First-principles data

r2SCAN predicts that dissolved Ca in Ta2N [P-31m] (rich limits set by the pure elements or spontaneous vacancies, ignoring other compounds) (remark: this method missed its lab check) has an equilibrium activation energy of diffusion by Ta vacancies, from its most stable site (Ta-rich) of 6.21 eV and an equilibrium activation energy of diffusion by Ta vacancies, from its most stable site (N-rich) of 4.67 eV.